Calculations on the aqueous oxidation of the Ge-Sn bond of GeH2(OH)-SnH3 (a cluster model of GeSn) by peracetic acid (3 further explicit waters, etchant at 1 mol/L, one-step oxidation) with ωB97M-V/SMD//B3LYP-D4 (remark: this method missed its lab check; probably too high, as this functional overestimates saddles with a long O-O bond) yield an electronic energy of the transition state relative to the separated reactants (Ge-O forms, Sn-O forms, Ge-Sn breaks and O-O breaks) of 71.4 kJ/mol.